Computed values

crystal & case & functional & remark & result \\
\hline
amorphous Ga-Zn oxide (Ga:Zn = 5:1) & O atom (bonded to 3 Ga; 3.35 Å from the defect) at an O vacancy (charge 0; the missing O was bonded to 3 Ga; nearest metals Ga at 1.5 Å, Ga at 1.7 Å, Ga at 2.4 Å, Ga at 3.1 Å and Ga at 3.4 Å) & HSE06 on r²SCAN geometries & such values missed their lab check; a learned potential made the glass & C_Q(¹⁷O) 5.98 MHz \\
interstitial hydrogen near the interface between Al2O3 and Si(001) & 1.0 Å inside a-Al2O3, from interface 2, the lower Si(001)/a-Al2O3 interface, bonded to 1 O in the +1 charge state and to 1 Si in the -1 state & HSE06 hybrid DFT & one site in one model; one charge is only metastable; its rebonding leaves an atom further out short of a bond; its depth differs with its charge; this method missed its lab check; includes rebonding & vertical charge transition level above the Si VBM (charge 0 → -1) 1.03 eV; E_rel (q: 0 → -1, after the vertical transition) 1.39 eV; ΔQ between the relaxed geometries of charge states 0 and -1 9.0 amu^½ Å \\
a-In–Ga–Zn–O with cation ratio In:Ga:Zn = 1:2:1 & O atom (bonded to 2 Ga and 1 Zn; 2.58 Å from the defect) at interstitial H (charge -1; as H on metal; nearest metals Ga at 1.6 Å, Ga at 2.7 Å, Zn at 2.7 Å, Zn at 3.0 Å and Zn at 3.3 Å) & r2SCAN meta-GGA & not checked against measurements; a learned potential made the glass; usually not the lowest form at this charge; without the cell's charged background, about 0.2 eV higher per unit of positive charge; with the core hole its sign may differ & initial-state ΔBE(O 1s) vs. the O mean in the defect-free film -0.52 eV; O 1s binding energy shift in the initial-state approximation, relative to the same atom without the defect -0.68 eV \\
AlCl3* → AlCl2* + Cl* on the Al-terminated Al3Ti(110) surface with 3.6 N(CH3)2/nm² preadsorbed & lateral cell area: 1.4 nm² & harmonic transition-state theory on r²SCAN+rVV10//rev-vdW-DF2 & the same calculation in rev-vdW-DF2 missed its lab check on clean surfaces' barriers; the barrier may be too high, as the path starts above the reactants' lowest state; may be too fast, as any rise to the separated fragments isn't counted & decadic logarithm of the forward rate coefficient in s⁻¹ at 200 °C -2.1; decadic logarithm of the forward rate coefficient in s⁻¹ at 300 °C 0.6; decadic logarithm of the forward rate coefficient in s⁻¹ at 400 °C 2.5; log10 of the reactive uptake coefficient at 300 °C, excluding site blocking by the layer -0.5 \\